## BiLuO$_{4}$ (P2/c)
HSE results
calculated smallest direct gap: 1.983 eV